Simulation summary

Within r2SCAN meta-GGA, SrRhGa6 [P4/mmm] is found to have a reflectance at 450 nm of 53 %, a reflectance at 550 nm of 58 %, a reflectance at 633 nm of 63 % and a reflectance at 650 nm of 63 %.
Within r2SCAN meta-GGA, Y4CuAg2Zn [R-3m] is found to have a reflectance at 450 nm of 34 %, a reflectance at 550 nm of 43 %, a reflectance at 633 nm of 47 % and a reflectance at 650 nm of 49 %.
Within r2SCAN meta-GGA, ScPd2Al3 [P6/mmm] is found to have a reflectance at 450 nm of 43 %, a reflectance at 550 nm of 39 %, a reflectance at 633 nm of 44 % and a reflectance at 650 nm of 46 %.
Ni3Pd2Ga8 [Cmmm] was studied in r2SCAN meta-GGA, where its reflectance at 450 nm equals 50 %, its reflectance at 550 nm equals 52 %, its reflectance at 633 nm equals 58 % and its reflectance at 650 nm equals 61 %.
La2RhZnIn [P21/m] was studied in r2SCAN meta-GGA, where its reflectance at 450 nm equals 51 %, its reflectance at 550 nm equals 53 %, its reflectance at 633 nm equals 53 % and its reflectance at 650 nm equals 53 %.
Sc3Cu2Zn [P-3m1] was studied in r2SCAN meta-GGA, where its reflectance at 450 nm equals 38 %, its reflectance at 550 nm equals 38 %, its reflectance at 633 nm equals 43 % and its reflectance at 650 nm equals 44 %.
Nb2VMo8 [P1] was studied in r2SCAN meta-GGA, where its reflectance at 450 nm equals 59 %, its reflectance at 550 nm equals 60 %, its reflectance at 633 nm equals 61 % and its reflectance at 650 nm equals 62 %.
Within r2SCAN meta-GGA, Ca2Zn2Sn [Cmmm] is found to have a reflectance at 450 nm of 42 %, a reflectance at 550 nm of 57 %, a reflectance at 633 nm of 69 % and a reflectance at 650 nm of 70 %.
Within r2SCAN meta-GGA, CuAu4Sn [Pmmm] is found to have a reflectance at 450 nm of 65 %, a reflectance at 550 nm of 71 %, a reflectance at 633 nm of 75 % and a reflectance at 650 nm of 76 %.
Sr2RhZn3 [Pmm2] was studied in r2SCAN meta-GGA, where its reflectance at 450 nm equals 58 %, its reflectance at 550 nm equals 61 %, its reflectance at 633 nm equals 60 % and its reflectance at 650 nm equals 60 %.
Nb5V2Mo5 [C2/m] was studied in r2SCAN meta-GGA, where its reflectance at 450 nm equals 60 %, its reflectance at 550 nm equals 61 %, its reflectance at 633 nm equals 61 % and its reflectance at 650 nm equals 62 %.
Within r2SCAN meta-GGA, NbAlB4 [Immm] is found to have a reflectance at 450 nm of 43 %, a reflectance at 550 nm of 46 %, a reflectance at 633 nm of 48 % and a reflectance at 650 nm of 49 %.
Y4Sc [I4/mmm] was studied in r2SCAN meta-GGA, where its reflectance at 450 nm equals 46 %, its reflectance at 550 nm equals 50 %, its reflectance at 633 nm equals 50 % and its reflectance at 650 nm equals 51 %.
V6RhAu [Pm-3] was studied in r2SCAN meta-GGA, where its reflectance at 450 nm equals 60 %, its reflectance at 550 nm equals 67 %, its reflectance at 633 nm equals 68 % and its reflectance at 650 nm equals 68 %.
Within r2SCAN meta-GGA, V6Mo5Sn [Immm] is found to have a reflectance at 450 nm of 58 %, a reflectance at 550 nm of 57 %, a reflectance at 633 nm of 61 % and a reflectance at 650 nm of 62 %.
BaPtAg [P-6m2] was studied in r2SCAN meta-GGA, where its reflectance at 450 nm equals 43 %, its reflectance at 550 nm equals 36 %, its reflectance at 633 nm equals 39 % and its reflectance at 650 nm equals 40 %.
Within r2SCAN meta-GGA, Hf4GeC2 [Cmcm] is found to have a reflectance at 450 nm of 42 %, a reflectance at 550 nm of 41 %, a reflectance at 633 nm of 42 % and a reflectance at 650 nm of 42 %.
Within r2SCAN meta-GGA, NbNiCuAl [F-43m] is found to have a reflectance at 450 nm of 46 %, a reflectance at 550 nm of 51 %, a reflectance at 633 nm of 51 % and a reflectance at 650 nm of 51 %.
Bi3Te4 [R-3m] was studied in r2SCAN+rVV10, where its reflectance at 450 nm equals 77 %, its reflectance at 550 nm equals 74 %, its reflectance at 633 nm equals 68 % and its reflectance at 650 nm equals 67 %.
Within r2SCAN meta-GGA, ErFe4Al8 [I4/mmm] is found to have a reflectance at 450 nm of 47 %, a reflectance at 550 nm of 46 %, a reflectance at 633 nm of 52 % and a reflectance at 650 nm of 52 %.
LuPdGa [Pnma] was studied in r2SCAN meta-GGA, where its reflectance at 450 nm equals 41 %, its reflectance at 550 nm equals 57 %, its reflectance at 633 nm equals 62 % and its reflectance at 650 nm equals 61 %.
CsCl-type MgPd [Pm-3m] was studied in r2SCAN meta-GGA, where its reflectance at 450 nm equals 53 %, its reflectance at 550 nm equals 63 %, its reflectance at 633 nm equals 69 % and its reflectance at 650 nm equals 70 %.
Within r2SCAN+rVV10, rock-salt LaSb is found to have a reflectance at 450 nm of 38 %, a reflectance at 550 nm of 37 %, a reflectance at 633 nm of 35 % and a reflectance at 650 nm of 35 %.
Zr2Co3Ga [P63/mmc] was studied in r2SCAN meta-GGA, where its reflectance at 450 nm equals 62 %, its reflectance at 550 nm equals 61 %, its reflectance at 633 nm equals 57 % and its reflectance at 650 nm equals 56 %.
Within r2SCAN meta-GGA, Ca3Ni2Zn2P4 [P-3m1] is found to have a reflectance at 450 nm of 29 %, a reflectance at 550 nm of 29 %, a reflectance at 633 nm of 26 % and a reflectance at 650 nm of 27 %.
ZnP [P-1] was studied in r2SCAN meta-GGA, where its reflectance at 450 nm equals 40 %, its reflectance at 550 nm equals 37 %, its reflectance at 633 nm equals 36 % and its reflectance at 650 nm equals 36 %.
Within r2SCAN meta-GGA, ScCoPtAl [F-43m] is found to have a reflectance at 450 nm of 42 %, a reflectance at 550 nm of 46 %, a reflectance at 633 nm of 48 % and a reflectance at 650 nm of 50 %.
Cu2PdGa [P4/mmm] was studied in r2SCAN meta-GGA, where its reflectance at 450 nm equals 57 %, its reflectance at 550 nm equals 56 %, its reflectance at 633 nm equals 58 % and its reflectance at 650 nm equals 59 %.
Within r2SCAN meta-GGA, La2Ni2Zn [C2/c] is found to have a reflectance at 450 nm of 58 %, a reflectance at 550 nm of 57 %, a reflectance at 633 nm of 58 % and a reflectance at 650 nm of 58 %.
Within r2SCAN meta-GGA, YbIrGe [Pnma] is found to have a reflectance at 450 nm of 42 %, a reflectance at 550 nm of 43 %, a reflectance at 633 nm of 48 % and a reflectance at 650 nm of 48 %.
Within r2SCAN meta-GGA, Pt2Cu5 [C2/c] is found to have a reflectance at 450 nm of 57 %, a reflectance at 550 nm of 63 %, a reflectance at 633 nm of 67 % and a reflectance at 650 nm of 67 %.
La2Rh7 [R-3m] was studied in r2SCAN meta-GGA, where its reflectance at 450 nm equals 60 %, its reflectance at 550 nm equals 63 %, its reflectance at 633 nm equals 66 % and its reflectance at 650 nm equals 67 %.